| Formula | Space group | System | Theory | Result |
|---|---|---|---|---|
| Hg2BaF6 | P-31m, #162 | - | DFT (r2SCAN) | mean atoms-in-molecules (AIM) basin volume for Ba 27.0 Å³; mean atoms-in-molecules (AIM) basin volume for Hg 18.7 Å³; mean atoms-in-molecules (AIM) basin volume for F 17.4 Å³ |
| TiTeSe | C2/m, #12 | - | r2SCAN+rVV10 | colour parameter L* 64; a* coordinate in CIELAB color space 5; CIE b* 0.00; chroma C* 5 |
| Na3BO3 | P2_1/c, #14 | - | DFT (r2SCAN) | rigidity modulus 27.1 GPa; Young's modulus (Y) 70.1 GPa; Poisson ratio 0.30; ρ 2.54 g/cm³; B 56.7 GPa; universal anisotropy index A^U 0.64 |
| TiZrCa2N4 | P2/m, #10 | - | DFT (r2SCAN) | band gap pressure coefficient -7.3 meV/GPa; computed band gap volume deformation potential 1.34 eV; computed hydrostatic deformation potential of the lowest direct gap (dE/d ln V) 1.34 eV; B 182 GPa |
| Ga6Pt4Y | P-6m2, #187 | - | DFT (r2SCAN) | 4d-projected electron count per Y site in the occupied bands 1.9; occupied Y 4d band center relative to the Fermi level -2.92 eV; 5d-projected electron count per Pt site in the occupied bands 8.9; occupied Pt 5d band center relative to the Fermi level -3.98 eV; 4s-projected electron count per Ga site in the occupied bands 1.1; occupied Ga 4s band center relative to the Fermi level -6.92 eV |
| Pd7MgSb2 | I4/mmm, #139 | - | DFT (r2SCAN) | 4d-projected electron count per Pd site in the occupied bands 9.4; occupied Pd 4d band center relative to the Fermi level -2.93 eV; 5s-projected electron count per Sb site in the occupied bands 1.6; occupied Sb 5s band center relative to the Fermi level -10.16 eV; 5p-projected electron count per Sb site in the occupied bands 3.2; occupied Sb 5p band center relative to the Fermi level -4.17 eV |
| Ca3Cu9Al2 | Immm | - | DFT (r2SCAN) | colour parameter L* 83; a* coordinate in CIELAB color space 4; CIE b* 5; chroma C* 7 |
| Ni3MnSr2Ge4 | P-4m2, #115 | - | DFT (r2SCAN) | mean atoms-in-molecules (AIM) basin volume for Sr 17.4 Å³; mean atoms-in-molecules (AIM) basin volume for Mn 14.2 Å³; mean atoms-in-molecules (AIM) basin volume for Ni 15.9 Å³; mean atoms-in-molecules (AIM) basin volume for Ge 20.6 Å³ |
| SnTl2Cl2F2 | I4/mmm, #139 | - | r2SCAN+rVV10 | ΔEf -1.65 eV atom⁻¹ |
| NiAsP | P213 | - | DFT (r2SCAN) | bare conduction-electron plasma energy Ep 1.64 eV; lowest volume plasmon energy Ep 21.10 eV; αs (opaque sample) 43 %; T_lum (film thickness 10 nm) 10 %; average interband contribution to Im(ε) in the 800–2500 nm range 19 |
| InBa2O | Cmcm, #63 | - | r2SCAN+rVV10 | 5p-projected electron count per Ba site in the occupied bands 5.9; occupied Ba 5p band center relative to the Fermi level -14.15 eV; 5s-projected electron count per In site in the occupied bands 1.5; occupied In 5s band center relative to the Fermi level -5.12 eV; 5p-projected electron count per In site in the occupied bands 2.5; occupied In 5p band center relative to the Fermi level -1.28 eV |
| IrLa2Si3 | P6/mmm, #191 | 193Ir Mössbauer spectroscopy | DFT (r2SCAN) | Ir IS vs. Ir metal 0.78 mm/s |
| Ga4Rh3Fe | P4/mmm, #123 | - | DFT (r2SCAN) | largest sphere-integrated spin magnetic moment 2.45 Bohr magnetons |
| BiRh2Sb | P-6m2, #187 | - | DFT (r2SCAN) | imaginary part of the dielectric constant due to interband transitions at 3 eV 8.8; imaginary part of the dielectric constant due to interband transitions at 5 eV 9.9 |
| PdRh5La8 | I-4, #82 | - | DFT (r2SCAN) | 4d-projected electron count per Pd site in the occupied bands 9.2; occupied Pd 4d band center relative to the Fermi level -3.44 eV |
| N2H7Zn4P3O12 | P-1, #2 | - | DFT (r2SCAN) | 3d-projected electron count per Zn site in the occupied bands 9.9; band center ε_3d − E_VBM of occupied Zn states -3.92 eV; 3p-projected electron count per P site in the occupied bands 1.1; band center ε_3p − E_VBM of occupied P states -4.97 eV; 2p-projected electron count per O site in the occupied bands 5.2; band center ε_2p − E_VBM of occupied O states -2.82 eV |